Simulation summary

crystal, symmetry, case, functional, remark, result, lab value
CuNiO₂, C2/m, +1% (001) biaxial strain, PBEsol, -, N(E) within ~0.2 eV of EF 0.302 states/eV per atom; average Fermi velocity 2.448 10⁵ m/s; spin polarization near EF 83.12 %; maximum spin magnetic moment on a single atom 1.114 μ_B; strain energy Es 1.293 meV/atom; mean in-plane stress σ∥ (positive = tensile) 2.248 GPa, -
CsCl-type zirconium cobalt, -, -, PBEsol, not the ground state, N(E) within ~0.2 eV of EF 1.169 states/eV per atom; average Fermi velocity 3.793 10⁵ m/s; spin polarization near EF -10.91 %; maximum spin magnetic moment on a single atom 0.533 μ_B, -
YSc₃C₂Te₂, P3m1, -, r2SCAN, -, N(E) within ~0.2 eV of EF 0.197 states/eV per atom, -
Sc2TiNbGe2, P-4m2, -, LDA, -, N(E) within ~0.2 eV of EF 0.871 states/eV per atom, -
Pd₂AgCu₃, P4/mmm, -, LDA, -, N(E) within ~0.2 eV of EF 0.236 states/eV per atom, -
TiBiS₂, P6̄m2, shear strain of +3.6% between the [112̄0] and [0001] directions, r2SCAN, -, N(E) within ~0.2 eV of EF 0.279 states/eV per atom; spin polarization near EF 5.40 %; maximum spin magnetic moment on a single atom 0.695 μ_B; strain energy Es 0.683 meV/atom; shearing stress (τ) 0.284 GPa, -
BaSrCo₂Ga₂Sn₄, Amm2, -, rVV10, -, N(E) within ~0.2 eV of EF 0.680 states/eV per atom, -
Al₅N₂P₂As, R3m, -, optB88-vdW, -, N(E) within ~0.2 eV of EF 0.041 states/eV per atom, -
Pd₂Cd₃, P3̄m1, -, SG4, -, N(E) within ~0.2 eV of EF 0.389 states/eV per atom; shear modulus (VRH average) 24.98 GPa; isotropic Young's modulus in the Voigt–Reuss–Hill (VRH) scheme 69.25 GPa; second-order elastic constant C11 138.1 GPa; second-order elastic constant C12 91.25 GPa; second-order elastic constant C13 66.35 GPa, -
ZrTa₂C, Cmmm, -, LDA, -, N(E) within ~0.2 eV of EF 0.492 states/eV per atom; average Fermi velocity 3.656 10⁵ m/s, -
Mg3GeN, Pm-3m, -, HSE06, -, N(E) within ~0.2 eV of EF 0.486 states/eV per atom, -
WNbS₂Se₂, P6̄m2, -, SCAN, -, N(E) within ~0.2 eV of EF 0.429 states/eV per atom, -
Cu₅AgSi, P4/mmm, at the lattice parameters of Pd₅AgSi, r²SCAN+SOC, -, N(E) within ~0.2 eV of EF 0.377 states/eV per atom, -
Sc2MnIr2Sn, P-3m1, -, PBEsol+SOC, -, N(E) within ~0.2 eV of EF 0.590 states/eV per atom; maximum spin magnetic moment on a single atom 3.581 μ_B; largest orbital moment magnitude on any atom 0.020 μ_B, -
Mg₂AuCu, P4/mmm, at the lattice parameters of Mg₂AuAg, r²SCAN+rVV10, -, N(E) within ~0.2 eV of EF 0.285 states/eV per atom; average Fermi velocity 11.63 10⁵ m/s, -
Y₃PdAg₂, P4/mmm, -, HSE06, -, N(E) within ~0.2 eV of EF 0.645 states/eV per atom, -
AgYAl₄, Immm, -, PBEsol, -, N(E) within ~0.2 eV of EF 0.408 states/eV per atom; shear modulus (VRH average) 32.64 GPa; isotropic Young's modulus in the Voigt–Reuss–Hill (VRH) scheme 84.90 GPa; ħω_p (directional average) 4.980 eV; direction-averaged resistivity scaling figure of merit (ρ0λ) 14.17 10⁻¹⁶ Ω m²; ν_VRH 0.301, -
hexagonal niobium diboride, -, -1.6% (101̄0) biaxial strain, MS2, -, N(E) within ~0.2 eV of EF 0.328 states/eV per atom; average Fermi velocity 8.632 10⁵ m/s; strain energy Es 10.17 meV/atom; mean in-plane stress σ∥ (positive = tensile) -11.11 GPa, -
Ag4Cd, Immm, on the lattice of Ag4Zn, PBEsol, -, N(E) within ~0.2 eV of EF 0.266 states/eV per atom, -
Pt, P63/mmc, -, PBEsol, -, "N(E) within ~0.2 eV of EF 1.747 states/eV per atom; average Fermi velocity 3.377 10⁵ m/s; ħω_p (directional average) 6.911 eV; bare in-plane plasma frequency ωp,ab 7.691 eV; c-axis Drude plasma frequency 5.000 eV; direction-averaged resistivity scaling figure of merit (ρ0λ) 4.514 10⁻¹⁶ Ω m²", "Pt (Fm-3m): plasma energy 5.1 eV, plasma energy 6.6 eV (300 K, infrared Drude fit); Pt (fcc, Fm-3m): plasma energy 5.15 eV (optical)"
ZrAl3-type Pd3In, I4/mmm, +2% biaxial strain in the (100) plane, HSE06, -, N(E) within ~0.2 eV of EF 0.154 states/eV per atom; strain energy Es 7.061 meV/atom; mean in-plane stress σ∥ (positive = tensile) 3.300 GPa, -
TiTa4Mo, C2/m, +1.5% uniaxial strain along [100], PBEsol, -, N(E) within ~0.2 eV of EF 1.320 states/eV per atom; strain energy Es 2.093 meV/atom; σ_uniaxial (tensile > 0) 2.536 GPa, -
MgYCu2, P63/mmc, -, r2SCAN, -, N(E) within ~0.2 eV of EF 0.718 states/eV per atom; shear modulus (VRH average) 31.19 GPa; isotropic Young's modulus in the Voigt–Reuss–Hill (VRH) scheme 82.39 GPa; second-order elastic constant C11 115.0 GPa; second-order elastic constant C12 56.15 GPa; second-order elastic constant C13 58.01 GPa, -
Ni5SiAs, P4/mmm, +0.5% uniaxial strain along [001], r2SCAN, -, N(E) within ~0.2 eV of EF 0.542 states/eV per atom; strain energy Es 0.059 meV/atom; σ_uniaxial (tensile > 0) 0.426 GPa, -
Ra₂YMoO₆, Fm3̄m, -, PBEsol+U, -, N(E) within ~0.2 eV of EF 0.347 states/eV per atom, -
AgCuSb, F4̄3m, -, LDA (VWN), -, N(E) within ~0.2 eV of EF 0.339 states/eV per atom; average Fermi velocity 9.908 10⁵ m/s, -
Nb3As, Pm-3n, -, r2SCAN, doubtful, N(E) within ~0.2 eV of EF 0.504 states/eV per atom, -
Er₂CuAu, Fm3̄m, -, r²SCAN+SOC, -, N(E) within ~0.2 eV of EF 1.602 states/eV per atom; maximum spin magnetic moment on a single atom 2.686 μ_B; largest orbital moment magnitude on any atom 1.041 μ_B, -
Ti3MoSi2Ge2, Pmm2, -, LDA, -, N(E) within ~0.2 eV of EF 0.548 states/eV per atom, -
TaNbW2, Fm-3m, -, PBEsol, -, N(E) within ~0.2 eV of EF 0.656 states/eV per atom; average Fermi velocity 7.341 10⁵ m/s; shear modulus (VRH average) 83.31 GPa; isotropic Young's modulus in the Voigt–Reuss–Hill (VRH) scheme 225.7 GPa; second-order elastic constant C11 399.4 GPa; second-order elastic constant C12 187.6 GPa, -
TiIr2Al, I4/mmm, -, HSE06, -, N(E) within ~0.2 eV of EF 0.183 states/eV per atom; average Fermi velocity 9.083 10⁵ m/s; shear modulus (VRH average) 142.7 GPa; isotropic Young's modulus in the Voigt–Reuss–Hill (VRH) scheme 361.9 GPa; second-order elastic constant C11 415.8 GPa; second-order elastic constant C12 194.5 GPa, -
Ag, Fm-3m, -, r2SCAN, -, N(E) within ~0.2 eV of EF 0.257 states/eV per atom; average Fermi velocity 14.73 10⁵ m/s; ħω_p (directional average) 9.329 eV; direction-averaged resistivity scaling figure of merit (ρ0λ) 8.521 10⁻¹⁶ Ω m², plasma energy 9.2 eV (Drude plasma energy)